r2SCAN+rVV10 run on CH3 adsorbed on amorphous HfO2 with 6.7 OH per nm², coverage 0.84 per nm², intact (remark: one small patch, and a learned potential made the glass) finished: net Bader charge on the adsorbate = 0.02 e, vacuum level shift on adsorption = 0.00 eV, magnitude of the adsorbate's Hirshfeld spin moment = 0.91 μB
HSE06-D3(BJ)//r2SCAN+rVV10 run on fluorinated monoclinic ZrO2(-111), with 18.0 F per nm², reaction Zr(OCH3)2* + F* + CH3OH(g) → Zr(OCH3)3* + HF(g) at a top Zr atom (originally bonded to already come out onto the surface, 6.4 Å from its site, and has 6 F), in a rebuilt form of the surface, 1.33 nm² cell (remark: not checked against measurements; includes a rearrangement of the surface; the surface has many rebuilt forms, and lower ones may exist; the surface is metastable, as it has a lower form) finished: reaction energy of the ligand's uptake = 0.19 eV
a collision-limit estimate on r2SCAN-D4//PBE0-D3(BJ) run on gas-phase reaction ZrCl2 → ZrCl + Cl (remark: not checked against measurements; a ground state's spin is unsure; spin-orbit coupling is treated only roughly) finished: log10 of an upper bound on the high-pressure rate constant in s⁻¹ (200 °C) = -41.0, log10 of an upper bound on the high-pressure rate constant in s⁻¹ (300 °C) = -31.1, log10 of an upper bound on the high-pressure rate constant in s⁻¹ (400 °C) = -24.1
ωB97M-V//PBE0-D3(BJ) run on gaseous PH2 finished: ground-state spin multiplicity = 2
harmonic transition-state theory on r2SCAN+rVV10//rev-vdW-DF2 run on surface reaction CN(ad) → C(ad) + N(ad) on Ir(111) with coadsorbed carbon at 3.9 atoms/nm², surface cell area 1.03 nm² (remark: the same calculation in rev-vdW-DF2 missed its lab check on clean surfaces' barriers; the barrier may be too high, as the path starts above the reactants' lowest state; the layer rearranges into a higher form than its reference, and a lower one may exist; the search may have missed a lower arrangement of the layer) finished: log10 of the forward rate constant in s⁻¹ (200 °C) = -11.4, log10 of the forward rate constant in s⁻¹ (300 °C) = -7.3, log10 of the forward rate constant in s⁻¹ (400 °C) = -4.5, log10 of the backward rate constant in s⁻¹ (300 °C, per site at unit coverages) = -2.1
r2SCAN-D4//ωB97X-D3(BJ) run on cleavage of the Mo(PF₃)₂–PF₃ bond in gas-phase Mo(PF₃)₃ (remark: not checked against measurements; a ground state's spin is unsure) finished: bond dissociation energy at 0 K = 2.76 eV
transition-state theory on optB88-vdW//r2SCAN+rVV10 run on amorphous Al2O3 with 7.2 OH per nm², reaction O-[C4H12NSi]* + AlMe2(OiPr) → O-AlMe(OiPr)* + [C4H12NSi]Me (AlMe2(OiPr) = isopropoxodimethylaluminium) at a full inhibitor layer of bis(dimethylamino)dimethylsilane (bound by SiMe2(NMe2)2 + H* → SiC4H12N* + C2H7N; 1.8 per nm²), 1.11 nm² cell, gas at 10 Pa (remark: not checked against measurements; one patch of a glass that a learned potential made; the slab has a lower form; with estimated vibrations) finished: log10 of the net rate per site in s⁻¹, ignoring competing reactions (150 °C) = -19.3, log10 of the net rate per site in s⁻¹, ignoring competing reactions (250 °C) = -13.1, log10 of the net rate per site in s⁻¹, ignoring competing reactions (350 °C) = -10.2
DFT (r2SCAN) run on amorphous Ga2O3, Ga atom (bonded to 5 O; to 4 O without the defect; 2.56 Å from the defect) at interstitial H (charge -1; as a hydroxyl; nearest metals Ga at 2.6 Å, Ga at 2.6 Å, Ga at 2.8 Å, Ga at 2.9 Å and Ga at 3.1 Å) (remark: not checked against measurements; a learned potential made the glass; metals trap two of the electrons, and in HSE06 such forms are almost never as stable as charge +1; includes a lasting rearrangement of the glass; without the cell's charged background, about 0.2 eV higher per unit of positive charge; with the core hole its sign may differ) finished: initial-state Ga 1s binding-energy shift (relative to its element's mean in the defect-free film) = -0.14 eV, initial-state Ga 1s binding-energy shift (relative to the same atom without the defect) = -0.07 eV
hybrid DFT (HSE06) run on ordered Sc₀.₁₂₅Al₀.₈₇₅N (Cm, monoclinic), interstitial As, ordered compound, μi set to the pure elements (remark: a lower state may be missing; not checked against measurements) finished: formation energy with Fermi level in mid gap = 7.04 eV, most stable charge with Fermi level in mid gap = 0.00 e, formation energy with Fermi level at valence band top (charge +3) = 0.62 eV, formation energy with Fermi level at valence band top (charge +1) = 4.82 eV, formation energy with Fermi level at valence band top (charge 0) = 7.04 eV, formation energy with Fermi level at valence band top (charge -1) = 10.58 eV
B2GP-PLYP-D3(BJ)//ωB97X-D3(BJ) run on RhF₅ + F channel of gas-phase RhF₆ dissociation (remark: not checked against measurements) finished: bond dissociation energy at 0 K = 2.17 eV
PBEsol + non-self-consistent spin-orbit coupling on rescaled r2SCAN geometries run on TaP (I4₁md, tetragonal), free-standing [110] nanowire (d = 0.92 nm), longitudinal transport at 300 K, one 20-atom Ta₁₀P₁₀ unit per period (remark: not checked against measurements) finished: ballistic conductance = 3.14 G₀, ballistic conductance per cross-sectional area = 0.368 ×10¹⁵ S/m², ratio to the bulk's ballistic conductance per area = 9.65, ratio to the bulk's conductivity (at the same constant relaxation time) = 6.69
rev-vdW-DF2 run on β-Si3N4(0001) with 6.0 NH2 and 6.0 NH per nm², band of the rock of CH3 bonded to N (mixed with the antisymmetric deformation of CH3 bonded to N; the highest in wavenumber of 4 such; one mode per cell) at the reacting site after the step N-H* + SiMe2(NMe2)2 → N-SiMe2(NMe2)* + HNMe2, 1.5 nm² cell (remark: such values missed their lab check in r2SCAN+rVV10; the product may have lower forms) finished: harmonic wavenumber = 1253 cm-1